Simulation summary

Calculations on Sc$_{6}$Co$_{8}$Ir$_{8}$Si$_{7}$ in Fm$\bar{3}$m (compare: mixture) with RPBE yield a RPBE band gap of 0.00 eV.